Computed values

the gas-phase ligand exchange TaI5 + AlH3 → TaHI4 + AlH2I by ωB97X-D3(BJ) → Ta-H distance (new bond in the first product) 1.72 Å, Ta-H Mayer bond order (new bond in the first product) 0.93, Hirshfeld charge on the Ta in the first product 0.34 e, Al-I distance (new bond in the second product) 2.45 Å, Al-I Mayer bond order (new bond in the second product) 1.20, Hirshfeld charge on the Al in the second product 0.46 e
gaseous TaH2, name: tantalum dihydride by ωB97X-D3(BJ) (remark: a ground state's spin is unsure) → Ta-H distance (center to ligand) 1.801 Å, H-Ta-H angle 122 degrees
gaseous TaH⁻, quartet, anion of: tantalum monohydride by ωB97X-D3(BJ) → Ta-H distance 1.869 Å